formula; symmetry; method; remark; result
trigonal CeMnTeO6; P-31c, no. 163; r²SCAN+U; without scattering by spins; "BTE-calculated LTC along the a axis at 300 K using r2SCAN+U 5.29 W/mK; lattice thermal conductivity along the b axis at 300 K (BTE, r2SCAN+U) 5.29 W/mK; κ_ph ∥ c (300 K, BTE, r2SCAN with Hubbard U) 5.24 W/mK; largest eigenvalue of κ_lat (r2SCAN+U, phonon BTE, T = 300 K) 5.29 W/mK; directionally averaged isotopically pure lattice thermal conductivity κ_lat at 300 K from the Boltzmann transport equation with r²SCAN+U 5.29 W/mK"
tetragonal CdNi2O4; I41/amd, no. 141; r²SCAN+U; without scattering by spins; "BTE-calculated LTC along the a axis at 300 K using r2SCAN+U 9.61 W/mK; lattice thermal conductivity along the b axis at 300 K (BTE, r2SCAN+U) 9.61 W/mK; κ_ph ∥ c (300 K, BTE, r2SCAN with Hubbard U) 6.96 W/mK; largest eigenvalue of κ_lat (r2SCAN+U, phonon BTE, T = 300 K) 9.61 W/mK; directionally averaged isotopically pure lattice thermal conductivity κ_lat at 300 K from the Boltzmann transport equation with r²SCAN+U 8.89 W/mK"
Zn2GeO4; Imma; r²SCAN+U; -; "BTE-calculated LTC along the a axis at 300 K using r2SCAN+U 13.69 W/mK; lattice thermal conductivity along the b axis at 300 K (BTE, r2SCAN+U) 11.36 W/mK; κ_ph ∥ c (300 K, BTE, r2SCAN with Hubbard U) 11.30 W/mK; largest eigenvalue of κ_lat (r2SCAN+U, phonon BTE, T = 300 K) 13.69 W/mK; Λ_50 (r2SCAN+U phonon BTE, 300 K) 79.9 nm; directionally averaged isotopically pure lattice thermal conductivity κ_lat at 300 K from the Boltzmann transport equation with r²SCAN+U 12.38 W/mK"
SrCaMn(PO4)2; P-1; r²SCAN+U; without scattering by spins; "BTE-calculated LTC along the a axis at 300 K using r2SCAN+U 1.67 W/mK; lattice thermal conductivity along the b axis at 300 K (BTE, r2SCAN+U) 1.82 W/mK; κ_ph ∥ c (300 K, BTE, r2SCAN with Hubbard U) 1.70 W/mK; largest eigenvalue of κ_lat (r2SCAN+U, phonon BTE, T = 300 K) 2.00 W/mK; directionally averaged isotopically pure lattice thermal conductivity κ_lat at 300 K from the Boltzmann transport equation with r²SCAN+U 1.78 W/mK"
NiCrO4·H2O; C2/c; r²SCAN+U; without scattering by spins; "BTE-calculated LTC along the a axis at 300 K using r2SCAN+U 4.08 W/mK; lattice thermal conductivity along the b axis at 300 K (BTE, r2SCAN+U) 4.06 W/mK; κ_ph ∥ c (300 K, BTE, r2SCAN with Hubbard U) 2.98 W/mK; largest eigenvalue of κ_lat (r2SCAN+U, phonon BTE, T = 300 K) 4.20 W/mK; directionally averaged isotopically pure lattice thermal conductivity κ_lat at 300 K from the Boltzmann transport equation with r²SCAN+U 3.75 W/mK"
LiNi3O4; C2/m; r²SCAN+U; without scattering by spins; "BTE-calculated LTC along the a axis at 300 K using r2SCAN+U 9.85 W/mK; lattice thermal conductivity along the b axis at 300 K (BTE, r2SCAN+U) 10.97 W/mK; κ_ph ∥ c (300 K, BTE, r2SCAN with Hubbard U) 11.73 W/mK; largest eigenvalue of κ_lat (r2SCAN+U, phonon BTE, T = 300 K) 11.99 W/mK; directionally averaged isotopically pure lattice thermal conductivity κ_lat at 300 K from the Boltzmann transport equation with r²SCAN+U 10.90 W/mK"
orthorhombic Sr2Pb2CuFeO6; Pnc2, no. 30; r²SCAN+U; without scattering by spins; "BTE-calculated LTC along the a axis at 300 K using r2SCAN+U 1.36 W/mK; lattice thermal conductivity along the b axis at 300 K (BTE, r2SCAN+U) 1.87 W/mK; κ_ph ∥ c (300 K, BTE, r2SCAN with Hubbard U) 2.08 W/mK; largest eigenvalue of κ_lat (r2SCAN+U, phonon BTE, T = 300 K) 2.08 W/mK; directionally averaged isotopically pure lattice thermal conductivity κ_lat at 300 K from the Boltzmann transport equation with r²SCAN+U 1.78 W/mK"
orthorhombic CaMg14FeO16; Pmmm, no. 47; r²SCAN+U; without scattering by spins; "BTE-calculated LTC along the a axis at 300 K using r2SCAN+U 21.47 W/mK; lattice thermal conductivity along the b axis at 300 K (BTE, r2SCAN+U) 21.80 W/mK; κ_ph ∥ c (300 K, BTE, r2SCAN with Hubbard U) 20.20 W/mK; largest eigenvalue of κ_lat (r2SCAN+U, phonon BTE, T = 300 K) 21.80 W/mK; directionally averaged isotopically pure lattice thermal conductivity κ_lat at 300 K from the Boltzmann transport equation with r²SCAN+U 21.67 W/mK"
gamma-sodium ferrite; -; r²SCAN+U; without scattering by spins; "BTE-calculated LTC along the a axis at 300 K using r2SCAN+U 3.33 W/mK; lattice thermal conductivity along the b axis at 300 K (BTE, r2SCAN+U) 3.33 W/mK; κ_ph ∥ c (300 K, BTE, r2SCAN with Hubbard U) 5.00 W/mK; largest eigenvalue of κ_lat (r2SCAN+U, phonon BTE, T = 300 K) 5.00 W/mK; directionally averaged isotopically pure lattice thermal conductivity κ_lat at 300 K from the Boltzmann transport equation with r²SCAN+U 3.89 W/mK"
tetragonal Mg30FeVO32; P4/mmm, no. 123; r²SCAN+U; without scattering by spins; "BTE-calculated LTC along the a axis at 300 K using r2SCAN+U 28.13 W/mK; lattice thermal conductivity along the b axis at 300 K (BTE, r2SCAN+U) 28.13 W/mK; κ_ph ∥ c (300 K, BTE, r2SCAN with Hubbard U) 28.01 W/mK; largest eigenvalue of κ_lat (r2SCAN+U, phonon BTE, T = 300 K) 28.13 W/mK; directionally averaged isotopically pure lattice thermal conductivity κ_lat at 300 K from the Boltzmann transport equation with r²SCAN+U 29.12 W/mK"
Ba3Fe2TiO8; Ama2; r²SCAN+U; without scattering by spins; "BTE-calculated LTC along the a axis at 300 K using r2SCAN+U 2.24 W/mK; lattice thermal conductivity along the b axis at 300 K (BTE, r2SCAN+U) 2.95 W/mK; κ_ph ∥ c (300 K, BTE, r2SCAN with Hubbard U) 2.75 W/mK; largest eigenvalue of κ_lat (r2SCAN+U, phonon BTE, T = 300 K) 2.95 W/mK; directionally averaged isotopically pure lattice thermal conductivity κ_lat at 300 K from the Boltzmann transport equation with r²SCAN+U 2.65 W/mK"
orthorhombic RbCuO2; Cmcm, no. 63; r²SCAN+U; -; "BTE-calculated LTC along the a axis at 300 K using r2SCAN+U 1.60 W/mK; lattice thermal conductivity along the b axis at 300 K (BTE, r2SCAN+U) 2.24 W/mK; κ_ph ∥ c (300 K, BTE, r2SCAN with Hubbard U) 12.49 W/mK; largest eigenvalue of κ_lat (r2SCAN+U, phonon BTE, T = 300 K) 12.49 W/mK; Λ_50 (r2SCAN+U phonon BTE, 300 K) 9.0 nm; directionally averaged isotopically pure lattice thermal conductivity κ_lat at 300 K from the Boltzmann transport equation with r²SCAN+U 5.53 W/mK"
cubic MgMo2O4; Fd-3m, no. 227; r²SCAN+U; without scattering by spins; "BTE-calculated LTC along the a axis at 300 K using r2SCAN+U 30.79 W/mK; lattice thermal conductivity along the b axis at 300 K (BTE, r2SCAN+U) 30.79 W/mK; κ_ph ∥ c (300 K, BTE, r2SCAN with Hubbard U) 30.79 W/mK; largest eigenvalue of κ_lat (r2SCAN+U, phonon BTE, T = 300 K) 30.79 W/mK; directionally averaged isotopically pure lattice thermal conductivity κ_lat at 300 K from the Boltzmann transport equation with r²SCAN+U 33.30 W/mK"
Mg2MnSbO6; P1; r²SCAN+U; without scattering by spins; "BTE-calculated LTC along the a axis at 300 K using r2SCAN+U 12.20 W/mK; lattice thermal conductivity along the b axis at 300 K (BTE, r2SCAN+U) 11.40 W/mK; κ_ph ∥ c (300 K, BTE, r2SCAN with Hubbard U) 12.87 W/mK; largest eigenvalue of κ_lat (r2SCAN+U, phonon BTE, T = 300 K) 12.93 W/mK; directionally averaged isotopically pure lattice thermal conductivity κ_lat at 300 K from the Boltzmann transport equation with r²SCAN+U 11.62 W/mK"
orthorhombic CaV2O5; Pmmn, no. 59; r²SCAN+U; without scattering by spins; "BTE-calculated LTC along the a axis at 300 K using r2SCAN+U 6.72 W/mK; lattice thermal conductivity along the b axis at 300 K (BTE, r2SCAN+U) 8.03 W/mK; κ_ph ∥ c (300 K, BTE, r2SCAN with Hubbard U) 4.34 W/mK; largest eigenvalue of κ_lat (r2SCAN+U, phonon BTE, T = 300 K) 8.03 W/mK; directionally averaged isotopically pure lattice thermal conductivity κ_lat at 300 K from the Boltzmann transport equation with r²SCAN+U 6.40 W/mK"
GdFeO3; Pnma; r²SCAN+U; without scattering by spins; "BTE-calculated LTC along the a axis at 300 K using r2SCAN+U 5.31 W/mK; lattice thermal conductivity along the b axis at 300 K (BTE, r2SCAN+U) 5.73 W/mK; κ_ph ∥ c (300 K, BTE, r2SCAN with Hubbard U) 5.97 W/mK; largest eigenvalue of κ_lat (r2SCAN+U, phonon BTE, T = 300 K) 5.97 W/mK; directionally averaged isotopically pure lattice thermal conductivity κ_lat at 300 K from the Boltzmann transport equation with r²SCAN+U 5.73 W/mK"